First-principles data

- orthorhombic CoScC2 in Amm2, No. 38: DFT-LDA bulk modulus 212 GPa
- tetragonal TaNaKRbSe4 in I-4, No. 82: r2SCAN+D3(BJ)-ATM mean electronic relative permittivity 3.799, long-wavelength refractive index (mean over directions) 1.949, birefringence (extraordinary less ordinary index) -0.018
- monoclinic Ga4SiO8 in C2/m, No. 12, +4.5% biaxial strain in the (001) plane, other dimensions held: DFT (PBEsol) (remark: without LO-TO splitting) highest zone-center phonon 778 cm⁻¹
- Ca2Cd2ZnTe5 in R3m: DFT (PBEsol) formation energy -0.72 eV per atom
- orthorhombic Zr2HfC in Cmmm, No. 65: DFT-LDA density of states within about 0.2 eV of the Fermi level 0.600 states/eV per atom, mean Fermi velocity 3.949 10⁵ m/s
- Ti2Sn in P63/mmc, +1.5% biaxial strain in the (0001) plane: DFT (PBEsol) lowest optical phonon at the zone centre (negative if imaginary) 76.77 cm⁻¹
- monoclinic GaIn2Sr6Si3 in C2, No. 5: MACE-MPA-0 (machine-learned potential) bulk modulus 35 GPa
- tetragonal PdSrBaO2Se in I4/mmm, No. 139: MACE-MPA-0 (machine-learned potential) elastic constant C44 9.51 GPa, highest zone-centre vibration of the computed cell 507.2 cm⁻¹, Poisson's ratio (Hill average) 0.333, longitudinal speed of sound in a polycrystal 3.746 km/s, transverse speed of sound in a polycrystal 1.873 km/s, elastic Debye temperature 229.4 K
- hexagonal Y3La in P-6m2, No. 187: DFT (PBEsol) elastic Debye temperature 201.4 K
- monoclinic Zn2Hg3CdSe6 in Cm, No. 8: r2SCAN meta-GGA formation energy -0.51 eV per atom
- tetragonal Al3Co2Ru in P4/mmm, No. 123: r2SCAN meta-GGA density of states within about 0.2 eV of the Fermi level 0.327 states/eV per atom, Drude plasma energy (mean over directions) 4.460 eV, Drude plasma energy (in the basal plane) 4.713 eV, Drude plasma energy (along c) 3.908 eV, resistivity times mean free path, ρλ (mean over directions) 14.13 10⁻¹⁶ Ω m², resistivity times mean free path, ρλ (in the basal plane) 12.26 10⁻¹⁶ Ω m²
- tetragonal In2CuLiSe4 in I-42m, No. 121: PBE0-1/3 volume 25.2 Å³ per atom
- Mg4GeSe4S in Cm: DFT (PBEsol) formation energy -1.08 eV per atom
- tetragonal Hg2CdBeTe4 in P-42m, No. 111: DFT (PBEsol) calculated smallest direct gap 0.425 eV
- cubic AlNiPdHf in F-43m, No. 216: HSE06 hybrid DFT calculated band gap 0.00 eV
- tetragonal ordered Sn0.375Si0.625 in I-42m, No. 121: QSGW calculated band gap 0.97 eV